With r2SCAN, we obtain for C at the O position complexed with Zr at the Al position (C_O–Zr_Al) in alpha-Al2O3 (R-3c, #167) a (2+/3+) level relative to the valence band maximum of 1.48 eV, a (+/2+) level relative to the valence band maximum of 1.75 eV, a (0/+) level relative to the valence band maximum of 1.99 eV and a (−/0) level relative to the valence band maximum of 3.84 eV.

Calculations on Al at a substitutional site complexed with Ga at a substitutional site (Al_Si–Ga_Si) in diamond cubic Si (Fd-3m, #227) with HSE06 yield a defect magnetic moment μ in the q = 0 state of 0 μB, a defect magnetic moment μ in the q = -1 state of 1 μB and a defect magnetic moment μ in the q = -2 state of 0 μB.